Calculated properties

chalcopyrite copper gallium sulfide by evGW@r²SCAN => computed band gap 1.92 eV; vs observed: band gap = 2.4 eV (chalcopyrite, direct)
Ir2MnSc2Sn (P-3m1) by v2-sregTM => computed band gap 0.00 eV
In2SnTe (I-42d) by mBJ => computed band gap 0.22 eV
C3N3Ti5V (P3m1) by HISS => computed band gap 0.00 eV
Al2As5B2In (R3m) by DFT (LDA) => computed band gap 0.00 eV
ordered YTe0.5Se0.5 (R3m), uniaxial strain ε = -1.5% along [11-20] by HSE12s => computed band gap 0.00 eV
CaCsSCl (R3m), on the lattice of CaTlSCl by DFT-HSE06 => computed band gap 4.07 eV
calcium monophosphide (C2/m) by DFT-HSE06 => computed band gap 0.00 eV
AlCaZn (F-43m) by DFT-PBEsol => computed band gap 0.00 eV
IrC2 (Immm), on the lattice of IrB2 by DFT-HSE06 => computed band gap 0.00 eV
S2Se4TiZr2 (C2/m), biaxially strained by +2.25% in the (010) plane, cell otherwise fixed by TM => computed band gap 0.29 eV
strontium fluoride (P4_2/mnm) by r²SCANh => computed band gap 8.02 eV